crystal & symmetry & case & functional & remark & result \\
\hline
3C-SiC & - & As_i defect, net charge +5 per defect, number density 1 x 10^20/cm^3, scattering by free charge carriers excluded & HSE06 (partly with r²SCAN force constants) + T-matrix and Boltzmann transport & the same calculation in r2SCAN missed its lab check on dopants that give free carriers; the defect's scattering is probably a little low & mean phonon-defect scattering rate from the force-constant change alone (2 THz) 0.11 ns⁻¹; mean phonon-defect scattering rate from the force-constant change alone (3 THz) 0.78 ns⁻¹; mean phonon-defect scattering rate from the force-constant change alone (4 THz) 3.4 ns⁻¹; mean phonon-defect scattering rate from the force-constant change alone (6 THz) 25 ns⁻¹; mean phonon-defect scattering rate from the force-constant change alone (8 THz) 160 ns⁻¹; mean phonon-defect scattering rate from the force-constant change alone (12 THz) 270 ns⁻¹ \\
zinc-blende InP & F-43m & Re on In's site, neutral, 1e20 defects/cm³ & r²SCAN + T-matrix and Boltzmann transport & this method missed its lab check & mean phonon-defect scattering rate from the force-constant change alone (0.5 THz) 0.0095 ns⁻¹; mean phonon-defect scattering rate from the force-constant change alone (1 THz) 0.35 ns⁻¹; mean phonon-defect scattering rate from the force-constant change alone (1.5 THz) 8.9 ns⁻¹; mean phonon-defect scattering rate from the force-constant change alone (2 THz) 40 ns⁻¹; mean phonon-defect scattering rate from the force-constant change alone (3 THz) 72 ns⁻¹ \\
alpha-Ga2O3 & R-3c & P on Ga's site, neutral, 1e20 defects/cm³ & PBEsol (partly with r²SCAN force constants) + T-matrix and Boltzmann transport & the same calculation in r2SCAN missed its lab check & mean phonon-defect scattering rate from the force-constant change alone (1.5 THz) 1.5 ns⁻¹; mean phonon-defect scattering rate from the force-constant change alone (2 THz) 5.6 ns⁻¹; mean phonon-defect scattering rate from the force-constant change alone (3 THz) 75 ns⁻¹; mean phonon-defect scattering rate from the force-constant change alone (4 THz) 84 ns⁻¹; mean phonon-defect scattering rate from the force-constant change alone (6 THz) 94 ns⁻¹; mean phonon-defect scattering rate from the force-constant change alone (8 THz) 100 ns⁻¹ \\
wurtzite ZnO & P63mc, No. 186 & Sn_Zn defect, net charge +2 per defect, number density 1 x 10^20/cm^3, scattering by free charge carriers excluded & r²SCAN + T-matrix and Boltzmann transport & this method missed its lab check on dopants that give free carriers; the defect's scattering is probably a little low; the change in the bonds probably reaches beyond the atoms calculated & mean phonon-defect scattering rate from the force-constant change alone (1.5 THz) 2.8 ns⁻¹; mean phonon-defect scattering rate from the force-constant change alone (2 THz) 12 ns⁻¹; mean phonon-defect scattering rate from the force-constant change alone (3 THz) 41 ns⁻¹; mean phonon-defect scattering rate from the force-constant change alone (4 THz) 34 ns⁻¹ \\
MgO & Fm-3m & C on O's site, charge +4, C relaxed off the site, like an interstitial beside a vacancy, no free-carrier scattering, 1e20 defects/cm³ & PBEsol (partly with r²SCAN force constants) + T-matrix and Boltzmann transport & the same calculation in r2SCAN missed its lab check on dopants that give free carriers; the defect's scattering is probably a little low & mean phonon-defect scattering rate from the force-constant change alone (2 THz) 15 ns⁻¹; mean phonon-defect scattering rate from the force-constant change alone (3 THz) 65 ns⁻¹; mean phonon-defect scattering rate from the force-constant change alone (4 THz) 290 ns⁻¹; mean phonon-defect scattering rate from the force-constant change alone (6 THz) 260 ns⁻¹; mean phonon-defect scattering rate from the force-constant change alone (8 THz) 310 ns⁻¹; mean phonon-defect scattering rate from the force-constant change alone (12 THz) 350 ns⁻¹ \\
zinc-blende GeSi & - & Er_Si defect, ordered supercell, defect charge -1, Er displaced from the lattice site after relaxation, defect density 1e20 cm^-3, excluding scattering by free carriers & r²SCAN + T-matrix and Boltzmann transport & this method missed its lab check on dopants that give free carriers; the real, disordered material conducts heat much less well; rough, as an atom is too loosely held to be harmonic & mean phonon-defect scattering rate from the force-constant change alone (0.5 THz) 0.20 ns⁻¹; mean phonon-defect scattering rate from the force-constant change alone (1 THz) 6.7 ns⁻¹; mean phonon-defect scattering rate from the force-constant change alone (1.5 THz) 400 ns⁻¹; mean phonon-defect scattering rate from the force-constant change alone (2 THz) 120 ns⁻¹; mean phonon-defect scattering rate from the force-constant change alone (3 THz) 130 ns⁻¹; mean phonon-defect scattering rate from the force-constant change alone (4 THz) 99 ns⁻¹ \\
β-Si3N4 & P63/m & V on Si's site, charge -1, 2 unpaired electrons, no free-carrier scattering, 1e20 defects/cm³ & HSE06 (partly with r²SCAN force constants) + T-matrix and Boltzmann transport & the same calculation in r2SCAN missed its lab check on dopants that give free carriers; the defect's scattering is probably a little low; leaves out scattering by the defect's spin or reorientation; this method makes the pure crystal's conductivity far too high & mean phonon-defect scattering rate from the force-constant change alone (2 THz) 0.86 ns⁻¹; mean phonon-defect scattering rate from the force-constant change alone (3 THz) 12 ns⁻¹; mean phonon-defect scattering rate from the force-constant change alone (4 THz) 22 ns⁻¹; mean phonon-defect scattering rate from the force-constant change alone (6 THz) 160 ns⁻¹; mean phonon-defect scattering rate from the force-constant change alone (8 THz) 150 ns⁻¹; mean phonon-defect scattering rate from the force-constant change alone (12 THz) 110 ns⁻¹ \\
C & Fd-3m, No. 227 & Mo_C defect, q = -1, 1 unpaired spin, defect density 1e20 cm⁻³, without phonon-carrier scattering & r²SCAN + T-matrix and Boltzmann transport & this method missed its lab check on dopants that give free carriers; leaves out scattering by the defect's spin or reorientation; rough, as its electronic state depends on the k-points; the force constants are rough & mean phonon-defect scattering rate from the force-constant change alone (4 THz) 0.61 ns⁻¹; mean phonon-defect scattering rate from the force-constant change alone (6 THz) 3.4 ns⁻¹; mean phonon-defect scattering rate from the force-constant change alone (8 THz) 13 ns⁻¹; mean phonon-defect scattering rate from the force-constant change alone (12 THz) 280 ns⁻¹; mean phonon-defect scattering rate from the force-constant change alone (16 THz) 190 ns⁻¹; mean phonon-defect scattering rate from the force-constant change alone (24 THz) 110 ns⁻¹ \\
c-BN & - & As_B defect, neutral, defect concentration 1 × 10²⁰ cm⁻³ & HSE06 (partly with r²SCAN force constants) + T-matrix and Boltzmann transport & the same calculation in r2SCAN missed its lab check; from a small supercell, whose images affect the defect strongly & mean phonon-defect scattering rate from the force-constant change alone (3 THz) 0.33 ns⁻¹; mean phonon-defect scattering rate from the force-constant change alone (4 THz) 1.1 ns⁻¹; mean phonon-defect scattering rate from the force-constant change alone (6 THz) 7.5 ns⁻¹; mean phonon-defect scattering rate from the force-constant change alone (8 THz) 42 ns⁻¹; mean phonon-defect scattering rate from the force-constant change alone (12 THz) 210 ns⁻¹; mean phonon-defect scattering rate from the force-constant change alone (16 THz) 130 ns⁻¹ \\
argutite (GeO2) & - & In_Ge defect, net charge -1 per defect, number density 1 x 10^20/cm^3, scattering by free charge carriers excluded & r²SCAN + T-matrix and Boltzmann transport & this method missed its lab check on dopants that give free carriers; the defect's scattering is probably a little low & mean phonon-defect scattering rate from the force-constant change alone (1.5 THz) 0.26 ns⁻¹; mean phonon-defect scattering rate from the force-constant change alone (2 THz) 0.71 ns⁻¹; mean phonon-defect scattering rate from the force-constant change alone (3 THz) 5.3 ns⁻¹; mean phonon-defect scattering rate from the force-constant change alone (4 THz) 73 ns⁻¹; mean phonon-defect scattering rate from the force-constant change alone (6 THz) 59 ns⁻¹; mean phonon-defect scattering rate from the force-constant change alone (8 THz) 83 ns⁻¹ \\
diamond-cubic Ge & Fd-3m & Sn on Ge's site, neutral, 1e20 defects/cm³ & r²SCAN + T-matrix and Boltzmann transport & this method missed its lab check & mean phonon-defect scattering rate from the force-constant change alone (0.5 THz) 0.0017 ns⁻¹; mean phonon-defect scattering rate from the force-constant change alone (1 THz) 0.030 ns⁻¹; mean phonon-defect scattering rate from the force-constant change alone (1.5 THz) 0.29 ns⁻¹; mean phonon-defect scattering rate from the force-constant change alone (2 THz) 6.0 ns⁻¹; mean phonon-defect scattering rate from the force-constant change alone (3 THz) 9.1 ns⁻¹; mean phonon-defect scattering rate from the force-constant change alone (4 THz) 2.0 ns⁻¹ \\
ZnInGaO4 & R3m, No. 160 & Zr_Ga defect, ordered host, 1×10²⁰ defects per cm³ in charge state +1, excluding free-carrier scattering & r²SCAN + T-matrix and Boltzmann transport & this method missed its lab check on dopants that give free carriers; the defect's scattering is probably a little low; the real, disordered material conducts heat much less well & mean phonon-defect scattering rate from the force-constant change alone (0.5 THz) 0.0042 ns⁻¹; mean phonon-defect scattering rate from the force-constant change alone (1 THz) 0.070 ns⁻¹; mean phonon-defect scattering rate from the force-constant change alone (1.5 THz) 0.38 ns⁻¹; mean phonon-defect scattering rate from the force-constant change alone (2 THz) 1.4 ns⁻¹; mean phonon-defect scattering rate from the force-constant change alone (3 THz) 38 ns⁻¹; mean phonon-defect scattering rate from the force-constant change alone (4 THz) 25 ns⁻¹ \\
alpha-Al2O3 & R-3c, No. 167 & C_O defect, net charge -2 per defect, number density 1 x 10^20/cm^3, scattering by free charge carriers excluded & PBEsol (partly with r²SCAN force constants) + T-matrix and Boltzmann transport & the same calculation in r2SCAN missed its lab check on dopants that give free carriers; the defect's scattering is probably a little low; the change in the bonds probably reaches beyond the atoms calculated & mean phonon-defect scattering rate from the force-constant change alone (2 THz) 0.46 ns⁻¹; mean phonon-defect scattering rate from the force-constant change alone (3 THz) 2.4 ns⁻¹; mean phonon-defect scattering rate from the force-constant change alone (4 THz) 8.6 ns⁻¹; mean phonon-defect scattering rate from the force-constant change alone (6 THz) 120 ns⁻¹; mean phonon-defect scattering rate from the force-constant change alone (8 THz) 150 ns⁻¹; mean phonon-defect scattering rate from the force-constant change alone (12 THz) 170 ns⁻¹ \\
bixbyite In2O3 & Ia-3 & Nb on In's site, C2-symmetric In site, charge +2, no free-carrier scattering, 1e20 defects/cm³ & HSE06 (partly with r²SCAN force constants) + T-matrix and Boltzmann transport & the same calculation in r2SCAN missed its lab check on dopants that give free carriers; the defect's scattering is probably a little low & mean phonon-defect scattering rate from the force-constant change alone (0.5 THz) 0.021 ns⁻¹; mean phonon-defect scattering rate from the force-constant change alone (1 THz) 0.34 ns⁻¹; mean phonon-defect scattering rate from the force-constant change alone (1.5 THz) 1.8 ns⁻¹; mean phonon-defect scattering rate from the force-constant change alone (2 THz) 6.3 ns⁻¹; mean phonon-defect scattering rate from the force-constant change alone (3 THz) 52 ns⁻¹; mean phonon-defect scattering rate from the force-constant change alone (4 THz) 62 ns⁻¹ \\
wurtzite AlN & - & Au_Al defect, net charge -2 per defect, number density 1 x 10^20/cm^3, scattering by free charge carriers excluded & r²SCAN + T-matrix and Boltzmann transport & this method missed its lab check on dopants that give free carriers; the defect's scattering is probably a little low; rough, as an atom is too loosely held to be harmonic & mean phonon-defect scattering rate from the force-constant change alone (2 THz) 15 ns⁻¹; mean phonon-defect scattering rate from the force-constant change alone (3 THz) 7.4 ns⁻¹; mean phonon-defect scattering rate from the force-constant change alone (4 THz) 19 ns⁻¹; mean phonon-defect scattering rate from the force-constant change alone (6 THz) 84 ns⁻¹; mean phonon-defect scattering rate from the force-constant change alone (8 THz) 150 ns⁻¹; mean phonon-defect scattering rate from the force-constant change alone (12 THz) 150 ns⁻¹ \\
zinc-blende GaP & - & Si_Ga defect, net charge +1 per defect, number density 1 x 10^20/cm^3, scattering by free charge carriers excluded & PBEsol (partly with r²SCAN force constants) + T-matrix and Boltzmann transport & the same calculation in r2SCAN missed its lab check on dopants that give free carriers; the defect's scattering is probably a little low & mean phonon-defect scattering rate from the force-constant change alone (0.5 THz) 0.00097 ns⁻¹; mean phonon-defect scattering rate from the force-constant change alone (1 THz) 0.016 ns⁻¹; mean phonon-defect scattering rate from the force-constant change alone (1.5 THz) 0.12 ns⁻¹; mean phonon-defect scattering rate from the force-constant change alone (2 THz) 1.1 ns⁻¹; mean phonon-defect scattering rate from the force-constant change alone (3 THz) 21 ns⁻¹ \\
rutile SnO2 & - & As_Sn defect, net charge +1 per defect, number density 1 x 10^20/cm^3, scattering by free charge carriers excluded & PBEsol (partly with r²SCAN force constants) + T-matrix and Boltzmann transport & the same calculation in r2SCAN missed its lab check on dopants that give free carriers; the defect's scattering is probably a little low & mean phonon-defect scattering rate from the force-constant change alone (1.5 THz) 0.29 ns⁻¹; mean phonon-defect scattering rate from the force-constant change alone (2 THz) 1.1 ns⁻¹; mean phonon-defect scattering rate from the force-constant change alone (3 THz) 22 ns⁻¹; mean phonon-defect scattering rate from the force-constant change alone (4 THz) 25 ns⁻¹; mean phonon-defect scattering rate from the force-constant change alone (6 THz) 45 ns⁻¹; mean phonon-defect scattering rate from the force-constant change alone (8 THz) 96 ns⁻¹ \\
wurtzite GaN & P63mc & Fe on Ga's site, neutral, 5 unpaired electrons, 1e20 defects/cm³ & r²SCAN + T-matrix and Boltzmann transport & this method missed its lab check; leaves out scattering by the defect's spin or reorientation & mean phonon-defect scattering rate from the force-constant change alone (1 THz) 0.011 ns⁻¹; mean phonon-defect scattering rate from the force-constant change alone (1.5 THz) 0.056 ns⁻¹; mean phonon-defect scattering rate from the force-constant change alone (2 THz) 0.17 ns⁻¹; mean phonon-defect scattering rate from the force-constant change alone (3 THz) 0.75 ns⁻¹; mean phonon-defect scattering rate from the force-constant change alone (4 THz) 2.6 ns⁻¹; mean phonon-defect scattering rate from the force-constant change alone (6 THz) 5.5 ns⁻¹ \\
zinc-blende GaAs & - & Zn_i defect, net charge +2 per defect, number density 1 x 10^20/cm^3, scattering by free charge carriers excluded & PBEsol (partly with r²SCAN force constants) + T-matrix and Boltzmann transport & the same calculation in r2SCAN missed its lab check on dopants that give free carriers; the defect's scattering is probably a little low & mean phonon-defect scattering rate from the force-constant change alone (0.5 THz) 0.015 ns⁻¹; mean phonon-defect scattering rate from the force-constant change alone (1 THz) 0.40 ns⁻¹; mean phonon-defect scattering rate from the force-constant change alone (1.5 THz) 18 ns⁻¹; mean phonon-defect scattering rate from the force-constant change alone (2 THz) 56 ns⁻¹; mean phonon-defect scattering rate from the force-constant change alone (3 THz) 42 ns⁻¹; mean phonon-defect scattering rate from the force-constant change alone (4 THz) 130 ns⁻¹ \\
zinc-blende AlP & F-43m, No. 216 & B_Al defect, neutral, defect concentration 1 × 10²⁰ cm⁻³ & PBEsol (partly with r²SCAN force constants) + T-matrix and Boltzmann transport & the same calculation in r2SCAN missed its lab check & mean phonon-defect scattering rate from the force-constant change alone (1 THz) 0.061 ns⁻¹; mean phonon-defect scattering rate from the force-constant change alone (1.5 THz) 0.36 ns⁻¹; mean phonon-defect scattering rate from the force-constant change alone (2 THz) 1.5 ns⁻¹; mean phonon-defect scattering rate from the force-constant change alone (3 THz) 18 ns⁻¹; mean phonon-defect scattering rate from the force-constant change alone (4 THz) 67 ns⁻¹; mean phonon-defect scattering rate from the force-constant change alone (6 THz) 100 ns⁻¹ \\
cubic AlAs & - & Ta_Al defect, neutral defect with 2 unpaired electrons, concentration 1 × 10²⁰ cm⁻³ & HSE06 (partly with r²SCAN force constants) + T-matrix and Boltzmann transport & the same calculation in r2SCAN missed its lab check; leaves out scattering by the defect's spin or reorientation & mean phonon-defect scattering rate from the force-constant change alone (0.5 THz) 0.014 ns⁻¹; mean phonon-defect scattering rate from the force-constant change alone (1 THz) 0.26 ns⁻¹; mean phonon-defect scattering rate from the force-constant change alone (1.5 THz) 1.6 ns⁻¹; mean phonon-defect scattering rate from the force-constant change alone (2 THz) 8.5 ns⁻¹; mean phonon-defect scattering rate from the force-constant change alone (3 THz) 51 ns⁻¹; mean phonon-defect scattering rate from the force-constant change alone (4 THz) 28 ns⁻¹ \\
zinc-blende BP & F-43m, No. 216 & O_P defect, 1E20 defects/cm3 of charge -1, O relaxes away from the ideal site, phonon scattering by carriers not included & r²SCAN + T-matrix and Boltzmann transport & this method missed its lab check on dopants that give free carriers & mean phonon-defect scattering rate from the force-constant change alone (1.5 THz) 0.18 ns⁻¹; mean phonon-defect scattering rate from the force-constant change alone (2 THz) 0.66 ns⁻¹; mean phonon-defect scattering rate from the force-constant change alone (3 THz) 5.4 ns⁻¹; mean phonon-defect scattering rate from the force-constant change alone (4 THz) 75 ns⁻¹; mean phonon-defect scattering rate from the force-constant change alone (6 THz) 130 ns⁻¹; mean phonon-defect scattering rate from the force-constant change alone (8 THz) 120 ns⁻¹ \\
diamond cubic Si & Fd-3m, No. 227 & Se_Si defect, net charge +2 per defect, number density 1 x 10^20/cm^3, scattering by free charge carriers excluded & HSE06 (partly with r²SCAN force constants) + T-matrix and Boltzmann transport & the same calculation in r2SCAN missed its lab check on dopants that give free carriers; from a small supercell, whose images affect the defect strongly & mean phonon-defect scattering rate from the force-constant change alone (1 THz) 0.021 ns⁻¹; mean phonon-defect scattering rate from the force-constant change alone (1.5 THz) 0.12 ns⁻¹; mean phonon-defect scattering rate from the force-constant change alone (2 THz) 0.42 ns⁻¹; mean phonon-defect scattering rate from the force-constant change alone (3 THz) 3.4 ns⁻¹; mean phonon-defect scattering rate from the force-constant change alone (4 THz) 29 ns⁻¹; mean phonon-defect scattering rate from the force-constant change alone (6 THz) 21 ns⁻¹ \\
monoclinic HfO2 & - & Ti_Hf defect, neutral, defect concentration 1 × 10²⁰ cm⁻³ & r²SCAN + T-matrix and Boltzmann transport & this method missed its lab check; the host's anharmonic force constants fit less well than usual & mean phonon-defect scattering rate from the force-constant change alone (1.5 THz) 0.84 ns⁻¹; mean phonon-defect scattering rate from the force-constant change alone (2 THz) 4.9 ns⁻¹; mean phonon-defect scattering rate from the force-constant change alone (3 THz) 36 ns⁻¹; mean phonon-defect scattering rate from the force-constant change alone (4 THz) 30 ns⁻¹; mean phonon-defect scattering rate from the force-constant change alone (6 THz) 32 ns⁻¹; mean phonon-defect scattering rate from the force-constant change alone (8 THz) 46 ns⁻¹ \\
zinc-blende GaSb & F-43m & Ge on Ga's site, charge +1, no free-carrier scattering, 1e20 defects/cm³ & HSE06 (partly with r²SCAN force constants) + T-matrix and Boltzmann transport & the same calculation in r2SCAN missed its lab check on dopants that give free carriers; the defect's scattering is probably a little low; the change in the bonds probably reaches beyond the atoms calculated & mean phonon-defect scattering rate from the force-constant change alone (0.5 THz) 0.0022 ns⁻¹; mean phonon-defect scattering rate from the force-constant change alone (1 THz) 0.043 ns⁻¹; mean phonon-defect scattering rate from the force-constant change alone (1.5 THz) 1.6 ns⁻¹; mean phonon-defect scattering rate from the force-constant change alone (2 THz) 8.9 ns⁻¹; mean phonon-defect scattering rate from the force-constant change alone (3 THz) 1.4 ns⁻¹ \\
cubic InAs & F-43m, No. 216 & Y_In defect, neutral, defect concentration 1 × 10²⁰ cm⁻³ & r²SCAN + T-matrix and Boltzmann transport & this method missed its lab check; the host's gap nearly or wholly closes in this functional & mean phonon-defect scattering rate from the force-constant change alone (0.5 THz) 0.25 ns⁻¹; mean phonon-defect scattering rate from the force-constant change alone (1 THz) 11 ns⁻¹; mean phonon-defect scattering rate from the force-constant change alone (1.5 THz) 54 ns⁻¹; mean phonon-defect scattering rate from the force-constant change alone (2 THz) 21 ns⁻¹ \\
alpha-BeO & - & P_Be defect, net charge +3 per defect, number density 1 x 10^20/cm^3, scattering by free charge carriers excluded & r²SCAN + T-matrix and Boltzmann transport & this method missed its lab check on dopants that give free carriers; the defect's scattering is probably a little low & mean phonon-defect scattering rate from the force-constant change alone (3 THz) 0.60 ns⁻¹; mean phonon-defect scattering rate from the force-constant change alone (4 THz) 2.1 ns⁻¹; mean phonon-defect scattering rate from the force-constant change alone (6 THz) 15 ns⁻¹; mean phonon-defect scattering rate from the force-constant change alone (8 THz) 130 ns⁻¹; mean phonon-defect scattering rate from the force-constant change alone (12 THz) 190 ns⁻¹; mean phonon-defect scattering rate from the force-constant change alone (16 THz) 200 ns⁻¹ \\